Simulation summary

Formula & Space group & System & Method & Remark & Result \\
\hline
Ba2LaInO5 & Cmc21 & electrons & r2SCAN + SOC & - & Seebeck coefficient at 600 K (doping 1e+18 per cm³) -478 μV/K; Seebeck coefficient at 600 K (doping 1e+19 per cm³) -283 μV/K; Seebeck coefficient at 600 K (doping 1e+20 per cm³) -115 μV/K \\
Ag2ZnSnTe3S & Cm & electrons & r2SCAN + SOC & The undoped crystal's own electrons and holes change the coefficient by 10 μV/K or more up to 10¹⁸ per cm³ at 300 K, up to 10¹⁹ at 600 K and up to 10²⁰ at 900 K, and the second set's often at heavier doping and lower temperature too. Those values hang on the gap, and on giving electrons and holes the same relaxation time. r2SCAN usually makes a gap too narrow. HSE06 gives these bands a gap of 0.39 eV & Seebeck coefficient at 600 K (doping 1e+18 per cm³) -45 μV/K; Seebeck coefficient at 600 K (doping 1e+19 per cm³) -106 μV/K; Seebeck coefficient at 600 K (doping 1e+20 per cm³) -116 μV/K \\
LaYS$_2$F$_2$ & P4mm, no. 99 & holes in the valence band & r2SCAN + SOC & - & Seebeck coefficient at 600 K (doping 1e+18 per cm³) 716 μV/K; Seebeck coefficient at 600 K (doping 1e+19 per cm³) 518 μV/K; Seebeck coefficient at 600 K (doping 1e+20 per cm³) 324 μV/K; Seebeck coefficient at 600 K (doping 1e+21 per cm³) 152 μV/K \\
Ba$_2$PdH$_4$ & Pnma, no. 62 & holes in the valence band & HSE06 + SOC & - & Seebeck coefficient at 600 K (doping 1e+18 per cm³) 732 μV/K; Seebeck coefficient at 600 K (doping 1e+19 per cm³) 534 μV/K; Seebeck coefficient at 600 K (doping 1e+20 per cm³) 337 μV/K; Seebeck coefficient at 600 K (doping 1e+21 per cm³) 149 μV/K \\
RbSn$_2$Br$_5$ & I4/mcm, no. 140 & holes in the valence band & r2SCAN + SOC & - & Seebeck coefficient at 600 K (doping 1e+18 per cm³) 750 μV/K; Seebeck coefficient at 600 K (doping 1e+19 per cm³) 552 μV/K; Seebeck coefficient at 600 K (doping 1e+20 per cm³) 354 μV/K; Seebeck coefficient at 600 K (doping 1e+21 per cm³) 160 μV/K \\
ilmenite cadmium titanate & R$\bar{3}$, no. 148 & holes in the valence band & r2SCAN + SOC & - & Seebeck coefficient at 600 K (doping 1e+18 per cm³) 842 μV/K; Seebeck coefficient at 600 K (doping 1e+19 per cm³) 644 μV/K; Seebeck coefficient at 600 K (doping 1e+20 per cm³) 445 μV/K; Seebeck coefficient at 600 K (doping 1e+21 per cm³) 247 μV/K \\
RbC$_2$N$_7$O$_6$ & P$\bar{1}$, no. 2 & electron transport & HSE06 + SOC & The electrons are so heavy that they may hop rather than move in bands, which the calculation assumes & Seebeck coefficient at 600 K (doping 1e+18 per cm³) -764 μV/K; Seebeck coefficient at 600 K (doping 1e+19 per cm³) -566 μV/K; Seebeck coefficient at 600 K (doping 1e+20 per cm³) -367 μV/K; Seebeck coefficient at 600 K (doping 1e+21 per cm³) -168 μV/K \\
AgIn3Sb2Te2 & P-4m2 & electrons & r2SCAN + SOC & The undoped crystal's own electrons and holes change the coefficient by 10 μV/K or more up to 10¹⁸ per cm³ at 600 K and up to 10¹⁹ at 900 K, and the second set's often at heavier doping and lower temperature too. Those values hang on the gap, and on giving electrons and holes the same relaxation time. r2SCAN usually makes a gap too narrow. HSE06 gives these bands a gap of 0.27 eV & Seebeck coefficient at 600 K (doping 1e+18 per cm³) -86 μV/K; Seebeck coefficient at 600 K (doping 1e+19 per cm³) -101 μV/K \\
Ba$_6$HfO$_8$ & Fm$\bar{3}$m, no. 225 & electron transport & HSE06 + SOC & - & Seebeck coefficient at 600 K (doping 1e+18 per cm³) -528 μV/K; Seebeck coefficient at 600 K (doping 1e+19 per cm³) -332 μV/K; Seebeck coefficient at 600 K (doping 1e+20 per cm³) -160 μV/K; Seebeck coefficient at 600 K (doping 1e+21 per cm³) -93 μV/K \\
AgMgInSe$_3$ & Cm, no. 8 & electron transport & HSE06 + SOC & - & Seebeck coefficient at 600 K (doping 1e+18 per cm³) -345 μV/K; Seebeck coefficient at 600 K (doping 1e+19 per cm³) -163 μV/K; Seebeck coefficient at 600 K (doping 1e+20 per cm³) -51 μV/K \\
CaCd2P2 & P-3m1 & holes & HSE06 + SOC & - & Seebeck coefficient at 600 K (doping 1e+18 per cm³) 604 μV/K; Seebeck coefficient at 600 K (doping 1e+19 per cm³) 407 μV/K; Seebeck coefficient at 600 K (doping 1e+20 per cm³) 218 μV/K; Seebeck coefficient at 600 K (doping 1e+21 per cm³) 70 μV/K \\
ZnSnF$_4$ & P$\bar{1}$, no. 2 & electron transport & HSE06 + SOC & - & Seebeck coefficient at 600 K (doping 1e+18 per cm³) -546 μV/K; Seebeck coefficient at 600 K (doping 1e+19 per cm³) -349 μV/K; Seebeck coefficient at 600 K (doping 1e+20 per cm³) -165 μV/K; Seebeck coefficient at 600 K (doping 1e+21 per cm³) -82 μV/K \\
MgCd$_2$Se$_3$ & Imm2, no. 44 & electron transport & r2SCAN + SOC & - & Seebeck coefficient at 600 K (doping 1e+18 per cm³) -345 μV/K; Seebeck coefficient at 600 K (doping 1e+19 per cm³) -163 μV/K; Seebeck coefficient at 600 K (doping 1e+20 per cm³) -51 μV/K \\
Ba$_4$Ta$_2$WO$_{12}$ & R3m, no. 160 & electron transport & HSE06 + SOC & - & Seebeck coefficient at 600 K (doping 1e+18 per cm³) -642 μV/K; Seebeck coefficient at 600 K (doping 1e+19 per cm³) -444 μV/K; Seebeck coefficient at 600 K (doping 1e+20 per cm³) -250 μV/K; Seebeck coefficient at 600 K (doping 1e+21 per cm³) -110 μV/K \\
ordered LaGa$_{0.5}$Al$_{0.5}$O$_3$ & C2/m, no. 12 & electron transport & r2SCAN + SOC & - & Seebeck coefficient at 600 K (doping 1e+18 per cm³) -543 μV/K; Seebeck coefficient at 600 K (doping 1e+19 per cm³) -346 μV/K; Seebeck coefficient at 600 K (doping 1e+20 per cm³) -163 μV/K; Seebeck coefficient at 600 K (doping 1e+21 per cm³) -44 μV/K \\
Ba3SrSi2O8 & P-3m1 & electrons & r2SCAN + SOC & - & Seebeck coefficient at 600 K (doping 1e+18 per cm³) -692 μV/K; Seebeck coefficient at 600 K (doping 1e+19 per cm³) -494 μV/K; Seebeck coefficient at 600 K (doping 1e+20 per cm³) -299 μV/K; Seebeck coefficient at 600 K (doping 1e+21 per cm³) -122 μV/K \\
PbS & Pnma & holes & HSE06 + SOC & - & Seebeck coefficient at 600 K (doping 1e+18 per cm³) 583 μV/K; Seebeck coefficient at 600 K (doping 1e+19 per cm³) 387 μV/K; Seebeck coefficient at 600 K (doping 1e+20 per cm³) 210 μV/K; Seebeck coefficient at 600 K (doping 1e+21 per cm³) 98 μV/K \\
hexagonal WC & P-6m2 & holes & HSE06 + SOC & - & Seebeck coefficient at 600 K (doping 1e+18 per cm³) 7 μV/K; Seebeck coefficient at 600 K (doping 1e+19 per cm³) 7 μV/K; Seebeck coefficient at 600 K (doping 1e+20 per cm³) 8 μV/K; Seebeck coefficient at 600 K (doping 1e+21 per cm³) 20 μV/K \\
beta-gallium(III) selenide & Cc, no. 9 & holes in the valence band & HSE06 + SOC & - & Seebeck coefficient at 600 K (doping 1e+18 per cm³) 607 μV/K; Seebeck coefficient at 600 K (doping 1e+19 per cm³) 410 μV/K; Seebeck coefficient at 600 K (doping 1e+20 per cm³) 226 μV/K; Seebeck coefficient at 600 K (doping 1e+21 per cm³) 90 μV/K \\
Sr$_3$GeO$_5$ & P4/ncc, no. 130 & holes in the valence band & r2SCAN + SOC & - & Seebeck coefficient at 600 K (doping 1e+18 per cm³) 854 μV/K; Seebeck coefficient at 600 K (doping 1e+19 per cm³) 656 μV/K; Seebeck coefficient at 600 K (doping 1e+20 per cm³) 457 μV/K; Seebeck coefficient at 600 K (doping 1e+21 per cm³) 257 μV/K \\
BiAlAsO$_6$ & P$\bar{3}$1c, no. 163 & holes in the valence band & HSE06 + SOC & - & Seebeck coefficient at 600 K (doping 1e+18 per cm³) 5 μV/K; Seebeck coefficient at 600 K (doping 1e+19 per cm³) 5 μV/K; Seebeck coefficient at 600 K (doping 1e+20 per cm³) 7 μV/K; Seebeck coefficient at 600 K (doping 1e+21 per cm³) 24 μV/K \\
wadeite-type Rb$_2$TiSi$_3$O$_9$ & - & electron transport & HSE06 + SOC & - & Seebeck coefficient at 600 K (doping 1e+18 per cm³) -846 μV/K; Seebeck coefficient at 600 K (doping 1e+19 per cm³) -648 μV/K; Seebeck coefficient at 600 K (doping 1e+20 per cm³) -449 μV/K; Seebeck coefficient at 600 K (doping 1e+21 per cm³) -249 μV/K \\
Y$_2$(CN$_2$)$_3$ (yttrium carbodiimide) & R$\bar{3}$c, no. 167 & electron transport & r2SCAN + SOC & - & Seebeck coefficient at 600 K (doping 1e+18 per cm³) -759 μV/K; Seebeck coefficient at 600 K (doping 1e+19 per cm³) -560 μV/K; Seebeck coefficient at 600 K (doping 1e+20 per cm³) -363 μV/K; Seebeck coefficient at 600 K (doping 1e+21 per cm³) -170 μV/K \\
CsPbF3 & R3c & electrons & r2SCAN + SOC & - & Seebeck coefficient at 600 K (doping 1e+18 per cm³) -543 μV/K; Seebeck coefficient at 600 K (doping 1e+19 per cm³) -345 μV/K; Seebeck coefficient at 600 K (doping 1e+20 per cm³) -156 μV/K; Seebeck coefficient at 600 K (doping 1e+21 per cm³) -41 μV/K \\